Q: What does r2SCAN+D3 give for melt-quenched amorphous Si19Sb8Te8.8Se64.2 (at.%) (remark: a learned potential made the glass)?
A: The energy of formation (E_form) is -0.244 eV/atom.

Q: What does r2SCAN+D3 give for melt-quenched amorphous As54Te46 (at.%) (remark: a learned potential made the glass)?
A: The energy of formation (E_form) is 0.111 eV/atom.

Task: estimate the r2SCAN+D3 result for melt-quenched amorphous Se60As40 (remark: a learned potential made the glass).
Answer: energy of formation (E_form) -0.0199 eV/atom

Task: estimate the DFT (r2SCAN) result for melt-quenched amorphous La0.4Si0.35Ta0.25O0.96N0.64 (remark: a learned potential made the glass).
Answer: energy of formation (E_form) -2.463 eV/atom

Task: estimate the r2SCAN+D3 result for melt-quenched amorphous Ga15Ge9As22S54 (at.%) (remark: a learned potential made the glass).
Answer: energy of formation (E_form) -0.320 eV/atom

Task: estimate the DFT (r2SCAN) result for melt-quenched amorphous (Al2O3)0.55(Ta2O5)0.45 (remark: a learned potential made the glass).
Answer: energy of formation (E_form) -3.042 eV/atom

Task: estimate the DFT (r2SCAN) result for amorphous Si54.5Al40.5Y5 oxide (remark: a learned potential made the glass).
Answer: energy of formation (E_form) -3.023 eV/atom

Q: What does DFT (r2SCAN) give for melt-quenched amorphous (SiO2)0.901(Al2O3)0.047(MgO)0.052 (remark: a learned potential made the glass)?
A: The energy of formation (E_form) is -2.906 eV/atom.

Task: estimate the DFT (r2SCAN) result for melt-quenched amorphous (Al2O3)0.328(Y2O3)0.291(SiO2)0.267(TiO2)0.113 (remark: a learned potential made the glass).
Answer: energy of formation (E_form) -3.347 eV/atom

Q: What does r2SCAN+D3 give for melt-quenched amorphous Si20As27S53 (at.%) (remark: a learned potential made the glass)?
A: The energy of formation (E_form) is -0.354 eV/atom.

Q: What does r2SCAN+D3 give for melt-quenched amorphous Ge40Si18S42 (at.%) (remark: a learned potential made the glass)?
A: The energy of formation (E_form) is -0.191 eV/atom.

Q: What does r2SCAN+D3 give for melt-quenched amorphous Ge11.5As24Te25.8S38.7 (at.%) (remark: a learned potential made the glass)?
A: The energy of formation (E_form) is -0.0651 eV/atom.